Calculated properties

PH3 adsorption on fluorinated monoclinic HfO2(001), bridging F coverage 7.6 nm⁻² (associative (non-dissociative) adsorption at 0.95 nm⁻²) was studied in r²SCAN+rVV10 (remark: not checked against measurements; one of several forms of this termination; the surface is metastable, as it has a lower form), where its adsorption energy (negative if bound) equals -0.87 eV.

Within RPBE-D3//r²SCAN+rVV10, butanal adsorbed on amorphous Si3N4 with 4.3 NH2 and 4.3 NH per nm² (associative (non-dissociative) adsorption at 0.86 nm⁻²) (remark: not checked against measurements; one small patch, and a learned potential made the glass; the surface is metastable, as it has a lower form; at best metastable, as a reacted form is lower in r2SCAN+rVV10) is found to have an adsorption energy (negative if bound) of -0.47 eV.

Within vdW-DF2, atomic F adsorbed on H-covered Ru(0001) (1 ML H in fcc sites) (0.99 adsorbates per nm²) (remark: not checked against measurements; at best metastable, as a reacted form is lower in r2SCAN+rVV10) is found to have an adsorption energy (negative if bound) of -2.89 eV and an adsorption energy relative to ½ F2 of -1.98 eV.

Within rev-vdW-DF2, BuSH adsorbed on TiN(111), with a full layer of NH in the places of the next N (coverage 1.08 per nm², intact) (remark: not checked against measurements; an idealized termination) is found to have an adsorption energy (negative if bound) of -0.53 eV.

Within RPBE//rev-vdW-DF2, MoO2I2(ads) on H-precovered Mo(110) with an H areal density of 10.7 × 10^14 cm⁻² (A = 1.12 nm²) (remark: the same calculation in rev-vdW-DF2 missed its lab check on clean surfaces; it may split as it lands) is found to have an adsorption energy E_ads (negative = bound) of -2.11 eV and an adsorption energy relative to that on the clean surface (positive = destabilized) of 1.90 eV.

Pt(acac)2 on a hydroxylated α-Al2O3(0001) slab with 15.3 nm⁻² bridging OH (associative (non-dissociative) adsorption at 0.73 nm⁻²) was studied in HSE06-D3//r²SCAN+rVV10 (remark: not checked against measurements), where its adsorption energy (negative if bound) equals -1.79 eV.

Within RPBE-D3//r²SCAN+rVV10, HNEtMe adsorbed on amorphous SiO2 with 4.1 OH per nm² (associative (non-dissociative) adsorption at 0.69 nm⁻²) (remark: the same calculation in r2SCAN+rVV10 missed its lab check; one small patch, and a learned potential made the glass; the surface is metastable, as it has a lower form; at best metastable, as a reacted form is lower in r2SCAN+rVV10) is found to have an adsorption energy (negative if bound) of -1.01 eV.

CF2CCHCCF adsorbed on θ-CuAl2(001) with Al termination was studied in r²SCAN+rVV10//rev-vdW-DF2 (remark: the same calculation in rev-vdW-DF2 missed its lab check), where its adsorption energy E_ads (negative = bound) equals -4.76 eV and its formation energy relative to HF(g), CH4(g) and H2(g) equals 9.08 eV.

H2O2 on clean anatase TiO2(101) (associative (non-dissociative) adsorption at 0.86 nm⁻²) was studied in RPBE-D3//r²SCAN+rVV10, where its adsorption energy (negative if bound) equals -0.85 eV.

O2 on Al/Ir-terminated IrAl(110) was studied in r²SCAN+rVV10//rev-vdW-DF2 (remark: the same calculation in rev-vdW-DF2 missed its lab check; some starts fell apart, so it may be short-lived), where its adsorption energy E_ads (negative = bound) equals -1.20 eV and its formation energy referenced to gas-phase H2O and H2 equals 3.77 eV.

OH on clean RuAl(110) (associative (non-dissociative) adsorption at 1.00 nm⁻²) was studied in r²SCAN+rVV10 (remark: this method missed its lab check), where its adsorption energy (negative if bound) equals -3.80 eV.

the CF3COOH adsorption complex on an isolated two-dimensional MoS2 single layer (associative (non-dissociative) adsorption at 0.72 nm⁻²) was studied in ωB97M-V//r²SCAN+rVV10 (remark: not checked against measurements), where its adsorption energy (negative if bound) equals -0.40 eV.

RuCp2 adsorbed on Ge(100)-(2×1), with one OH and one H on each dimer, and every OH on the same side of the row (coverage 0.78 per nm², intact) was studied in HSE06-D3//r²SCAN+rVV10 (remark: not checked against measurements), where its adsorption energy (negative if bound) equals -0.72 eV.

MoO2Cl2 on clean InP(110) (associative (non-dissociative) adsorption at 0.68 nm⁻²) was studied in ωB97M-V//r²SCAN+rVV10 (remark: the same calculation in r2SCAN+rVV10 missed its lab check), where its adsorption energy (negative if bound) equals -1.52 eV.

Within optB88-vdW//rev-vdW-DF2, adsorbed CH3CH2I on Cu(111) (remark: the same calculation in rev-vdW-DF2 missed its lab check) is found to have an adsorption energy E_ads (negative = bound) of -0.72 eV and a formation energy relative to CH4(g), HI(g) and H2(g) of 0.48 eV.

aniline adsorbed on hydroxylated monoclinic ZrO2(-111), with 4.5 bridging OH per nm² (associative (non-dissociative) adsorption at 0.75 nm⁻²) was studied in RPBE-D3//r²SCAN+rVV10 (remark: not checked against measurements; a bond of the surface opens), where its adsorption energy (negative if bound) equals -1.35 eV.